1. SrPbHfTiO₆ in Pmmm: DFT (PBEsol) mean Pb–neighbor distance (12 nearest neighbors) 2.846 Å
2. Y₄Al₂SnPbSi₄ in P-1: DFT (PBEsol) mean Pb–neighbor distance (12 nearest neighbors) 3.125 Å
3. HgPb₂Sn in Cm: DFT (PBEsol) mean Pb–neighbor distance (12 nearest neighbors) 3.437 Å, mean Hg–neighbor distance (12 nearest neighbors) 3.329 Å